## B on Si's site with added H near the interface of pseudomorphic Si0.75Ge0.25 on Si(001), 7.5 Å into the Si from interface 1
TASK results
remark: one site in one model; a metastable level in HSE06; the passivant doesn't stay bonded at the defect; the same calculation in HSE06 missed its lab check
defect transition level (-1/-2) above EV of Si0.75Ge0.25: 0.35 eV

## interstitial H near the interface of HfO2/SiO2 on Si0.75Ge0.25(001) strained to Si, 3.7 Å into the Si0.75Ge0.25 from interface 1, the upper (001) face of Si0.75Ge0.25 against SiO2, bonded to 2 Si at charge +1, bonded to 1 Si at charge -1
r2SCAN meta-GGA results
remark: one site in one model; the same calculation in HSE06 missed its lab check
defect transition level (+1/0) above EV of Si0.75Ge0.25: 0.26 eV
defect transition level (0/-1) above EV of Si0.75Ge0.25: 0.44 eV

## Si vacancy near the SiO2/relaxed Si0.75Ge0.25(001) interface, 3.8 Å into the Si0.75Ge0.25 from interface 1, at a site bonded to 1 Ge + 3 Si
HISS results
remark: one site in one model; one charge is only metastable; includes a wider rearrangement of the stack; the carrier is trapped on other atoms nearby; its rebonding leaves an atom further out short of a bond; the defect moves or rebonds away from this site; the same calculation in HSE06 missed its lab check
defect transition level (0/-2) above EV of Si0.75Ge0.25: 1.48 eV